Calculated properties

compound	symmetry	system	functional	result	lab value
Au1 Ba1 Ge2 In1	I4mm, #107	on the lattice of BaAuAlGe2	r2SCAN meta-GGA	density of states within about 0.2 eV of the Fermi level 0.323 states/eV per atom; Drude plasma energy (mean over directions) 5.526 eV; Drude plasma energy (in the basal plane) 6.090 eV; Drude plasma energy (along c) 4.176 eV; resistivity times mean free path, ρλ (mean over directions) 16.16 10⁻¹⁶ Ω m²; resistivity times mean free path, ρλ (in the basal plane) 13.66 10⁻¹⁶ Ω m²	-
D03 Mn3Si	-	-1.2% uniaxial strain along [001]	vdW-DF-cx	density of states within about 0.2 eV of the Fermi level 1.114 states/eV per atom; mean Fermi velocity 1.756 10⁵ m/s; spin polarisation near the Fermi level 58.25 %; largest spin moment on one atom 2.063 μB	unstrained Mn3Si (Heusler type, Fm-3m): ordered moment = 0.2 μB (for Mn, Mn II site, approximate)
Ru6Ge2Si	P-6	-	DFT-LDA	density of states within about 0.2 eV of the Fermi level 0.803 states/eV per atom	-
B1 C1 Hf1 Zr1	P4/mmm, #123	-	DFT (PBEsol)	density of states within about 0.2 eV of the Fermi level 0.351 states/eV per atom; mean Fermi velocity 6.816 10⁵ m/s; shear modulus (Hill average) 132.8 GPa; Young's modulus (Hill average) 328.3 GPa; elastic constant C11 367.9 GPa; elastic constant C12 163.7 GPa	-
Ti3S3Se2Te	R3	at 2 GPa	r2SCAN meta-GGA	density of states within about 0.2 eV of the Fermi level 0.260 states/eV per atom	-
Lu4SnN2S	P-6m2	on the lattice of Sc4SnN2S	r2SCAN meta-GGA	density of states within about 0.2 eV of the Fermi level 0.238 states/eV per atom	-
Cu2 In1	Cmcm, #63	-	DFT-LDA	density of states within about 0.2 eV of the Fermi level 0.263 states/eV per atom	-
Ge3 Pb1	I-42d, #122	-	DFT-LDA	density of states within about 0.2 eV of the Fermi level 0.084 states/eV per atom	-
Cu1 Rh2	P-3m1, #164	on the lattice of IrRh2	HISS	density of states within about 0.2 eV of the Fermi level 0.664 states/eV per atom; mean Fermi velocity 5.567 10⁵ m/s	-
Al4 Ge1 Ir5	P4/mmm, #123	-1% uniaxial strain along [110]	r2SCAN meta-GGA	density of states within about 0.2 eV of the Fermi level 0.283 states/eV per atom	-
Rh1 Ta1	Cmcm, #63	-	DFT-LDA	density of states within about 0.2 eV of the Fermi level 0.710 states/eV per atom; mean Fermi velocity 4.001 10⁵ m/s	-
Zr5Al	Cmmm	-	SCAN	density of states within about 0.2 eV of the Fermi level 1.056 states/eV per atom	-